Simulation summary

hybrid DFT (HSE06) gives Bi substituting for Cd in Ba2CdSe3 (Pnma) (1 in 8) (remark: doubtful: it includes the strain energy of another functional's geometry) a substitutional energy of 2.72 eV.
r2SCAN+SOC predicts that a Si atom occupying a Sb lattice site in AgCuSb (P4/nmm) (1 out of 8) (remark: doubtful: it includes the strain energy of another functional's geometry) has a substitutional energy of 0.58 eV.
r2SCAN+D3(BJ)-ATM predicts that a Ge atom occupying a C lattice site in Ti3C2Si MAX phase (1 out of 16) has a substitutional energy of 4.22 eV.
MACE-MPA-0 (machine-learned potential) gives Zr substituting for Nb (next to 12 Co and 4 Nb) in TiNb3Co8 (P3m1) (1 in 9) a substitutional energy of -0.36 eV.
DFT-PBEsol predicts that V substituting for Sn in Ba3Sn2O7 (I4/mmm) (1 in 4) has a substitutional energy of -1.95 eV.
r2SCAN+D3(BJ)-ATM predicts that a Re atom occupying a Sn lattice site in calcium stannate (CaSnO3) (R-3) (1 out of 8) has a substitutional energy of 1.60 eV.
hybrid DFT (HSE06) gives an Ag atom occupying a Cu lattice site (site 3 of 3) in NiCu2Zn3 (P-3m1) (1 out of 12) a substitutional energy of 0.38 eV.
vdW-DF3-opt1 gives a Cs atom occupying a Rb lattice site in Rb2Ag2ZrSe2Te2 (C2) (1 out of 8) a substitutional energy of -0.16 eV.
PET-OMat-S (machine-learned potential) predicts that an In atom occupying an Ag lattice site in Mg4La5Ag (P4/mmm) (1 out of 4) has a substitutional energy of -0.56 eV.
DFT (LDA) predicts that a Sc atom occupying a Hf lattice site in HfNiAl5 (P4/mmm) (1 out of 4) (remark: doubtful: it includes the strain energy of another functional's geometry) has a substitutional energy of -0.51 eV.
DFT (r2SCAN) predicts that Nb substituting for Ti (site 3 of 3) in Li2Ti3O7 (P21/m) (1 in 12) has a substitutional energy of 2.07 eV.
r2SCAN+D4 predicts that a Cd atom occupying a Hg lattice site (site 1 of 2) in BeHg3S4 (I-42m) (1 out of 24) has a substitutional energy of -1.16 eV.
TM predicts that a Cu atom occupying a Pd lattice site in HfCoPdIn (F-43m) (1 out of 8) (remark: doubtful: it includes the strain energy of another functional's geometry) has a substitutional energy of 1.01 eV.
DFT (r2SCAN) predicts that Li substituting for Zn in Mg2ZnBN3 (P63/mmc) (1 in 6) has a substitutional energy of 0.43 eV.
N12 predicts that an In atom occupying a Pb lattice site in pyrite-type lead dioxide (1 out of 8) has a substitutional energy of -0.23 eV.
DFT (r2SCAN) gives substitutional Hg (site 1 of 4) in aluminum (Al) (P31m) (1 out of 54) a substitutional energy of 0.72 eV.
BEEF-vdW predicts that a Ga atom occupying a Sn lattice site (site 2 of 3) in La2Ni3IrSn4 (C222) (1 out of 12) (remark: doubtful: it includes the strain energy of another functional's geometry) has a substitutional energy of -0.03 eV.
OFR2 predicts that a Si atom occupying an O lattice site (3-fold site) in orthorhombic perovskite calcium zirconate (1 out of 24) (remark: doubtful: it includes the strain energy of another functional's geometry) has a substitutional energy of 10.59 eV.
DFT-PBEsol gives O substituting for N (site 1 of 2) in HfNb4MoN6 (R3) (1 in 24) a substitutional energy of -0.76 eV.
DFT (r2SCAN) predicts that a Ge atom occupying a Sb lattice site (site 2 of 2) in In4Ga4As5Sb3 (Amm2) (1 out of 6) has a substitutional energy of 0.63 eV.
MACE-MPA-0 (machine-learned potential) predicts that a P atom occupying a Te lattice site in Hf6NiTe2 (P31m) (1 out of 6) has a substitutional energy of -1.19 eV.
PET-MAD-S 1.6 (machine-learned potential) predicts that Al substituting for Sn in L12 Ni3Sn (Pm-3m) (1 in 8) has a substitutional energy of -1.08 eV.
DFT-PBEsol predicts that a F atom occupying an O lattice site (next to 2 Nb) in NaBa3Nb2O9 (P-3m1) (1 out of 18) has a substitutional energy of -3.17 eV.
SevenNet-l3i5 (machine-learned potential) predicts that As substituting for Se (site 3 of 3) in Sb2Se3 (P21/m) (1 in 24) (remark: doubtful: it relaxed to a cell whose proportions differ from the given one's by over 8%) has a substitutional energy of 0.85 eV.